Simulation summary

PBEsol run on Si(001)-(2×1) surface terminated with hydrogen except at the reaction site, band of the antisymmetric Si-H stretch of SiH3 bonded to Si (one mode per cell) at the reacting site after the step Si2H6(g) → SiH3* + SiH3* (at neighbouring atoms of two dimers in one row (bare Si and bare Ge)), supercell cross-section 2.4 nm² (remark: the product may have lower forms) finished: harmonic wavenumber = 2150 cm-1
PBEsol run on a-SiO2 terminated by OH at an areal density of 4.1 nm⁻², band of the antisymmetric deformation of CH3 bonded to N (4 modes per cell) at the reacting site before the step O-H* + O-SiMe2(NMe2)* → (O)2SiMe2* + HNMe2 (earlier: SiMe2(NMe2)2 binds at O-H and loses NMe2 as HNMe2), supercell cross-section 1.5 nm² (remark: such values missed their lab check in r2SCAN+rVV10; one small patch, and a learned potential made the glass) finished: harmonic wavenumber (intensity-weighted mean) = 1427 cm-1